| Crystal | Space group | Case | Functional | Remark | Result |
|---|---|---|---|---|---|
| low quartz (SiO2) | - | Zr-for-Si substitution complexed with a Zr-for-Si substitution, charge -1, spin 1/2, about C1 symmetry, nucleus: Zr with 4 O at 1.93 to 1.97 Å, part of the defect, 3.06 Å from the atom with the most spin | HSE | hardly checked against measurements for such a metal; a lower, rearranged state exists; the orbital term is left out, and may be large; the isotropic part lacks core polarization | ⁹¹Zr anisotropic hyperfine coupling constant b (A∥ = a + 2b) -15.1 MHz |
| amorphous Ta3N5 network | - | reaction Ta-N + HCl → Ta-Cl + H-N of one molecule with one Ta-N bond, at one 1.94 Å bond picked for a low product, with the attacked Ta bonded to 5 N, and the leaving N to 3 Ta at angles of 100° and 102° to the bond, in the product | r²SCAN+rVV10 | a learned potential made the glass; other bonds change too; the molecule falls apart with no barrier; the attacked bond doesn't fully break | leaving-group distance d(Ta–N_lg) at the attacked Ta 2.05 Å; Ta···Cl separation of the attacked centre and the guest molecule's Cl 3.06 Å; d(Cl_molecule–H_transferred) 2.98 Å; interatomic distance between the departing N and the migrating H 1.02 Å |
| InN:Sn (P63mc, [Sn] = 2.0×10²¹ cm⁻³, 6.25% of In sites) | - | periodic array of neutral dopants, at the undoped r2SCAN lattice, no spin-orbit coupling | HSE06 on r²SCAN geometries | not checked against measurements | EF − E_CBM of the pure host at equal electron concentration with a homogeneous compensating background charge 2.175 eV |
| single carbon adatom supported on monolayer ZrS2 in the 1T phase | - | - | HSE06+D3(BJ)//r²SCAN+rVV10 | not checked against measurements; the adatom is metastable, as it's lower once it enters or rearranges the surface | adatom adsorption energy, E_ads = E(slab+atom) − E(slab) − E(atom) -4.056 eV |
| adsorbate-free Co(0001) | - | Ga atom (bonded to 3 C, and to 3 Co of the surface) of intact adsorbed GaMe3, coverage 1.19 per nm² | r²SCAN+rVV10 | at best metastable, as a reacted form is lower | distance from Ga to its nearest bonded C neighbour 2.00 Å; Ga-C bond length (max) 2.07 Å; d_min(Ga_ads–Co_surf) 2.57 Å; longest adsorbate–surface Ga–Co bond 2.59 Å; z coordinate relative to the highest non-hydrogen atom of the slab without adsorbate 2.2 Å |
| Pb2ZrTiO6 | R3m | Rh-for-Ti substitution | HSE | less sure for a partly filled d or f shell; a charge may not be stable; the host's gap is unsure | ε(4+/1+) − Ev 0.24 eV; Ec − ε(4+/1+) 3.68 eV |
| beta-Si3N4 | - | Tc-for-Si substitution, net spin 3 μB at charge -4 and 2 μB at charge -5 | HSE | one charge is never the lowest (negative U); an unsure charge correction; such barriers missed their lab check, and real ones can be far lower | height of the crossing point above the initial-state minimum in the configuration coordinate diagram, electron capture at q = -4 0.11 eV; Marcus barrier height for electron trapping at the defect with charge -4 0.12 eV |
| rutile TiO2 with 1 La for Ti and 1 Sb for Ti in 16 formula units | - | lowest arrangement found, stress-free, space group P1, the ideal rutile cell's axes a ≤ b, single domain at 0 K and fixed strain | GGA-PBEsol | the same calculation in r2SCAN+rVV10 missed its lab check; the rutile cell is partly reconstructed; the rutile cell can't hold a distortion that may lower it; functionals disagree over twofold along one direction; the cell is polar, so this may be a frozen ferroelectric's response; undoped rutile TiO2 comes out much too soft | min. principal dielectric constant (static) 79.8; median eigenvalue of the static permittivity tensor εs 114; largest principal static dielectric constant 146 |